Computed values

YBiO4 [I41/amd] (-1.6% biaxial strain in the (001) plane) was studied in DFT-r2SCAN, where its calculated Eg (direct) equals 1.363 eV.
Se4TiZr3 [Fdd2] (-2.4% (100) biaxial strain, out-of-plane dimension fixed) was studied in DFT-r2SCAN, where its DOS near EF (about ±0.4 eV) equals 0.443 states/eV per atom, its energy relative to the unstrained structure equals 22.07 meV/atom and its mean in-plane stress σ∥ (positive = tensile) equals -7.944 GPa.
Within DFT (LDA), AsCsP2Zn4 [P4/mmm] is found to have a calculated Eg of 0.3 eV.
CrPt9Cu2 [P4/mmm] was studied in MACE-MPA-0 (machine-learned potential), where its single-crystal elastic constant C44 equals 108.8 GPa, its Poisson's ratio (Voigt–Reuss–Hill average) equals 0.335, its speed of sound (longitudinal, polycrystalline) equals 4.303 km/s, its polycrystalline transverse sound velocity equals 2.146 km/s and its Debye characteristic temperature from elastic data equals 291.9 K.
Within r²SCAN+D3(BJ), C8H26Al2N4 [P-1] (at 1.5 GPa) is found to have a lattice parameter a of 5.835 Å, a unit-cell parameter b of 6.569 Å, a lattice constant c of 8.290 Å, a density of 1.301 g/cm3, a mean nearest-neighbour distance of 1.178 Å and a shortest bond length from Al to its first coordination sphere of 1.582 Å.
F8Ni2Sr [I422] was studied in PBE+U, where its magnetization M equals 0.2 μB/atom.
Within DFT-r2SCAN, MgO3Ti [Cmcm] is found to have a hole effective mass (harmonic mean over directions) of 0.791 mₑ, an arithmetic mean of the Voigt and Reuss shear moduli of 69.07 GPa, a Young's modulus (Voigt–Reuss–Hill average) of 184.3 GPa, a Poisson's ratio (Voigt–Reuss–Hill average) of 0.334 and a speed of sound (longitudinal, polycrystalline) of 8.185 km/s. Measurements on MgO3Ti (ilmenite structure, R-3) find a longitudinal speed of sound of 8.38 km/s (polycrystal).
Within DFT-PBEsol, V3Ag2 [I4/mmm] is found to have a B0 of 155 GPa.
Within DFT-r2SCAN, SnSi3O8 [C2] (+4.5% biaxial strain in the (001) plane) is found to have a volume per atom of 17 Å³/atom.
Within MACE-MPA-0 (machine-learned potential), Mg2OSc6 [Fm-3m] (-3.6% (001) biaxial strain, out-of-plane dimension fixed) is found to have an energy relative to the unstrained structure of 27.32 meV/atom and a mean in-plane stress σ∥ (positive = tensile) of -6.153 GPa.
Within PET-OMat-S (machine-learned potential), CdMg3S3Te [R3m] is found to have a min. optical phonon freq. at Γ (imag. as negative) of 60.75 cm⁻¹.
C5FeO5 [C2/c] (at a pressure of 4 GPa) was studied in DFT (LDA), where its calculated Eg (direct) equals 3.441 eV.
Within r²SCAN+SOC, HfPd8 [I4/mmm] (+3% uniaxial strain along [001]) is found to have a volume per atom of 15 Å³/atom.
Ge2O8SiSn [Cmmm] was studied in DFT-PBEsol, where its heat of formation equals -2.0 eV/atom.
Within DFT-r2SCAN, CdHgS4Zn2 [I-42m] (uniaxially strained by -1% along [001]) is found to have a volume per atom of 22 Å³/atom.
NbO3Pb [Pm-3m] (in the unit cell of PbTiO3) was studied in r²SCAN+rVV10, where its DOS near EF (about ±0.2 eV) equals 0.358 states/eV per atom.
ZrTi2SnS8 [P2] was studied in DFT (LDA) (remark: doubtful: it includes the strain energy of another functional's geometry), where its heat of formation equals -1.3 eV/atom.
Within DFT-PBEsol, Cl6GeSr [Fm-3m] (remark: without LO-TO splitting) is found to have a highest optical phonon frequency at Γ of 340 cm⁻¹.
YAgSe2 [P-421m] was studied in DFT-PBEsol, where its volume per atom equals 23 Å³/atom.
AuCu3-type Sn3Y was studied in DFT-r2SCAN (remark: doubtful), where its DOS near EF (about ±0.2 eV) equals 0.467 states/eV per atom and its avg. Fermi velocity vF equals 7.611 10⁵ m/s.
Within WC, NiPtSe2 [Pnnm] is found to have a DOS near EF (about ±0.2 eV) of 0.603 states/eV per atom.
Within r²SCAN+SOC, Cu2PdSn4 [C2/m] (remark: doubtful: it includes the strain energy of another functional's geometry) is found to have a heat of formation of -0.1 eV/atom.
Within HISS, Au7Al [P-1] is found to have a calculated Eg of 0.0 eV.
CuGaO6Ti2 [R3] was studied in DFT-r2SCAN (remark: doubtful: it includes the strain energy of another functional's geometry), where its heat of formation equals -2.5 eV/atom.
AuIrNi6 [P4/mmm] (in the unit cell of IrNi6Cu) was studied in DFT-HSE06, where its DOS near EF (about ±0.2 eV) equals 0.316 states/eV per atom, its spin polarization near the Fermi level equals -34.91 % and its maximum spin magnetic moment on a single atom equals 1.034 Bohr magnetons.
Within DFT-PBEsol, AlHfZr [P6_3/mmc] is found to have a volume per atom of 20 Å³/atom.
Within DFT (LDA), Co5MgTi4 [P4/mmm] (remark: doubtful) is found to have a DOS near EF (about ±0.2 eV) of 0.989 states/eV per atom and a maximum spin magnetic moment on a single atom of 0.000 Bohr magnetons.
Within DFT-r2SCAN, N2RuTaZr [R3m] is found to have a DOS near EF (about ±0.2 eV) of 0.560 states/eV per atom.
Within r²SCAN50, BeMgMn2Te4 [Cm] (uniaxially strained by +1.5% along [010]) is found to have a maximum spin magnetic moment on a single atom of 4.657 Bohr magnetons.
Ti2BiSb3 [Fmm2] (-0.5% biaxial strain in the (001) plane) was studied in DFT-r2SCAN, where its DOS near EF (about ±0.2 eV) equals 0.314 states/eV per atom, its energy relative to the unstrained structure equals 0.702 meV/atom and its mean in-plane stress σ∥ (positive = tensile) equals -0.899 GPa.
B4BiAsSb2 [Amm2] (-1.6% biaxial strain in the (001) plane) was studied in LAK, where its median optical excitation energy equals 5.304 eV.
CsCl-type AlIr (ε_biax = +1.5% in the (111) plane) was studied in DFT-r2SCAN, where its volume per atom equals 14 Å³/atom.